DFT results

formula	system	theory	remark	Hf 4f7/2 core-level shift with respect to the substrate line [eV]	Hf 4f7/2 initial-state shift vs. the substrate line [eV]	final-state term of ΔEB(Hf 4f7/2) relative to the substrate peak [eV]
surface-fluorinated monoclinic HfO2(001) bearing 7.6 bridging fluorine atoms per square nanometer	surface Hf atom (bonded to 4 O and 2 F, and to Cl of the adsorbate; 1.0 Å below the adsorbate-free surface's top heavy atom) beside intact adsorbed BCl3, 0.95 nm⁻² coverage	r²SCAN ΔSCF on r²SCAN+rVV10 geometries	its lab check passed, but had no case like this; one of several forms of this termination; the surface is metastable, as it has a lower form; partly dissociated, with a bond stretched by over 18%; less sure for a transition metal in a compound	0.51	0.35	0.16